Computed values

When BeSiAs$_{2}$ [Amm2, No. 38] is calculated with PBEsol+D3, the calculated band gap is 0.00 eV.
When ZrTi$_{2}$Pt$_{3}$Si$_{3}$ [P3m1, No. 156] is calculated with GLLB-SC, the hole effective mass m$_{h}$* harmonically averaged over directions is 0.644 m_e.
We ran TASK on Sr2Ag2Bi2Se3S3 [Pm] and found that its calculated band gap is 1.79 eV.
When In3GaTeSe2S [P1] is calculated with HSE06+D3, the calculated band gap is 1.28 eV.